Simulation summary

With HSE06+D3(BJ), we obtain for a sheet of TiSnSe2Te2 [P2/m] (1 layer) (remark: doubtful: the k-mesh, or the interpolation on it, may be too coarse) a mean density of states in a window of roughly ±0.2 eV centred on EF of 0.179 states/eV per atom.

Calculations on Ca3Ga2Ge4 [C2/m] with PBEsol yield a mean density of states in a window of roughly ±0.2 eV centred on EF of 0.178 states/eV per atom, a Hill shear modulus of 29.95 GPa, a Young's modulus (Voigt–Reuss–Hill average) of 75.88 GPa, an isotropic Poisson ratio (VRH) of 0.267, a longitudinal wave velocity of the polycrystalline aggregate of 4.478 km/s and a transverse acoustic velocity vT in polycrystalline form of 2.526 km/s.

With r2SCAN+SOC, we obtain for hexagonal CuBaSi [No. 187] a mean density of states in a window of roughly ±0.2 eV centred on EF of 0.714 states/eV per atom and a ⟨vF⟩ of 3.996 10⁵ m/s.

Calculations on a hexagonal Zr2Hf(10-10) slab [No. 191] (8.6 Å film) with HSE12s+SOC yield a mean density of states in a window of roughly ±0.2 eV centred on EF of 0.971 states/eV per atom.

With PBEsol, we obtain for a hexagonal CuPt3Sc3Ge2(10-10) slab [No. 189] (11.4 Å film) a mean density of states in a window of roughly ±0.2 eV centred on EF of 0.661 states/eV per atom.

With HSE06, we obtain for an orthorhombic GaZn3Cu(010) slab [No. 63] (17.2 Å film) a mean density of states in a window of roughly ±0.2 eV centred on EF of 0.222 states/eV per atom.

With r2SCAN+SOC, we obtain for a monoclinic Cu8Au2Ge(110) slab [No. 12] (9.6 Å film) a mean density of states in a window of roughly ±0.2 eV centred on EF of 0.364 states/eV per atom.

Calculations on a rhombohedral CrSrF6(11-20) slab [No. 166] (10.7 Å film) with PBEsol yield a mean density of states in a window of roughly ±0.2 eV centred on EF of 0.877 states/eV per atom and a largest on-site spin moment of 1.732 Bohr magnetons.

Calculations on a tetragonal IrZr2(101) slab [No. 140] (6.4 Å film) with LDA yield a mean density of states in a window of roughly ±0.2 eV centred on EF of 1.212 states/eV per atom.

Calculations on a tetragonal Co4LaB4(001) slab [No. 86] (7.5 Å film) with LDA yield a mean density of states in a window of roughly ±0.2 eV centred on EF of 0.638 states/eV per atom.

With vdW-DF-C09, we obtain for the (101) surface of Nb2Rh [I4/mcm] (10.0 Å film) a mean density of states in a window of roughly ±0.2 eV centred on EF of 1.185 states/eV per atom.

Calculations on tetragonal MnSi2 [No. 139] with LDA (VWN) yield a mean density of states in a window of roughly ±0.2 eV centred on EF of 0.355 states/eV per atom, a ⟨vF⟩ of 3.766 10⁵ m/s, a degree of spin polarisation around EF of 53.81 % and a largest on-site spin moment of 0.940 Bohr magnetons.

Calculations on a hexagonal Al6Sc2Y(10-10) slab [No. 191] (20.1 Å film) with PBEsol yield a mean density of states in a window of roughly ±0.2 eV centred on EF of 0.472 states/eV per atom.

With N12, we obtain for a (100) film of Ta2WMo6 (about 12 Å thick (on the ordered crystal's own axes)) a mean density of states in a window of roughly ±0.2 eV centred on EF of 0.671 states/eV per atom.

With HSEsol, we obtain for a tetragonal Pb2AlZr5(101) slab [No. 140] (7.4 Å film) a mean density of states in a window of roughly ±0.2 eV centred on EF of 0.605 states/eV per atom.

Calculations on a hexagonal SnZrScC(11-20) slab [No. 186] (8.3 Å film) with PBEsol yield a mean density of states in a window of roughly ±0.2 eV centred on EF of 0.651 states/eV per atom.

Calculations on a tetragonal PtV7(100) slab [No. 139] (10.5 Å film) with r2SCAN+SOC yield a mean density of states in a window of roughly ±0.2 eV centred on EF of 0.922 states/eV per atom.

Calculations on a cubic CoMnNbHf(110) slab [No. 216] (6.5 Å film) with optB88-vdW yield a mean density of states in a window of roughly ±0.2 eV centred on EF of 1.139 states/eV per atom, a degree of spin polarisation around EF of -22.54 % and a largest on-site spin moment of 2.404 Bohr magnetons.

With PBEsol, we obtain for the (110) surface of MoMnFeGa [F-43m] (8.2 Å film) a mean density of states in a window of roughly ±0.2 eV centred on EF of 0.752 states/eV per atom, a degree of spin polarisation around EF of -50.13 % and a largest on-site spin moment of 2.847 Bohr magnetons.

Calculations on an orthorhombic Sn2InPd2RhY3(010) slab [No. 38] (13.3 Å film) with r²SCAN (remark: doubtful) yield a mean density of states in a window of roughly ±0.2 eV centred on EF of 0.380 states/eV per atom.

With LDA, we obtain for a film with its surfaces parallel to the (0001) planes of CoRh2 (about 13 Å thick ({111} on the underlying cubic axes), with Ir for the outermost Rh) a mean density of states in a window of roughly ±0.2 eV centred on EF of 1.351 states/eV per atom, a degree of spin polarisation around EF of -19.25 % and a largest on-site spin moment of 1.589 Bohr magnetons.

Calculations on a hexagonal In3PdCa3Ge2(10-10) slab [No. 189] (18.9 Å film) with r2SCAN+SOC (remark: doubtful) yield a mean density of states in a window of roughly ±0.2 eV centred on EF of 0.406 states/eV per atom.

Calculations on a monoclinic Al7Ti3(110) slab [No. 12] (7.5 Å film) with HSE06 yield a mean density of states in a window of roughly ±0.2 eV centred on EF of 0.323 states/eV per atom.

With HSE06, we obtain for a tetragonal PtRh4(100) slab [No. 87] (9.0 Å film) a mean density of states in a window of roughly ±0.2 eV centred on EF of 0.964 states/eV per atom.